Computed values

| crystal | space group | case | theory | result |
|---|---|---|---|---|
| intermetallic BaIr (10-10) | P63/mmc, No. 194 | 11.3 Å slab | r2SCAN meta-GGA | average nearest-neighbour interatomic distance 2.785 Å; shortest interatomic distance 2.397 Å |
| intermetallic ScPt2Zn (100) | I-4m2, No. 119 | 7.6 Å slab | r2SCAN meta-GGA | average nearest-neighbour interatomic distance 2.663 Å; slab thickness between the outermost nuclei 5.819 Å; shortest interatomic distance 2.635 Å |